Calculated properties

Cu3Pb (I4/mmm) by PET-OMat-S (machine-learned potential) -> formation energy 0.25 eV/atom
Ce3Pt4Ge2Si2 (Immm), at 4.5 GPa by PBEsol -> theoretical bandgap energy 0.00 eV
In2Al3As4Sb (Imm2) by PET-OMat-S (machine-learned potential) (remark: without LO-TO splitting) -> highest-frequency Γ mode without LO–TO splitting 348 cm^-1
NiAs-type niobium monosulfide by r²SCAN -> second-order elastic constant C13 138.2 GPa, second-order elastic constant C33 356.8 GPa, second-order elastic constant C44 177.3 GPa, polycrystalline Poisson's ratio ν (Hill average) 0.263, v_L (polycrystal) 7.015 km s⁻¹, transverse sound velocity v_t of the polycrystalline aggregate 3.976 km s⁻¹